Simulation summary

Compound	Symmetry	System	Theory	Minimum Ta–Ta nearest-neighbor distance [angstrom]	Closest Ta···Ti contact [angstrom]	Closest Ta···N contact [angstrom]	Minimum Ti–Ti nearest-neighbor distance [angstrom]	Closest Ti···N contact [angstrom]	Minimum N–N nearest-neighbor distance [angstrom]
TiN	Fm-3m	randomly placed Ta atoms on Ti sites, 2.9 per 100 lattice sites, or 6% of the Ti sites	DFT (PBEsol)	3.01	2.98	2.11	2.94	2.07	2.95